Computed values

RbSr2AsBr2 (space group P-6m2) by PET-OMat-S (machine-learned potential) => elastic modulus C44 11.26 GPa, isotropic Poisson ratio (VRH) 0.275, aggregate compressional wave velocity VP 3.158 km/s, isotropic aggregate VS 1.759 km/s, elastic Debye temperature θD 175.8 K
Ca3Ag3P2As (space group P-6), -1% uniaxial strain along [1-100] by GGA-PBEsol => volume 19.5 A^3/atom